With r²SCAN, we obtain for the ErPdSn (10-10) surface in P-62m (Sn termination above Pd) an E_vac − E_F of 4.7 eV.
Calculations on the Ba2MgO3 (10-1) surface in C2/c (BaMg termination above BaO2, from the bulk band edges) with HSE06 yield an electron affinity χ of -0.7 eV.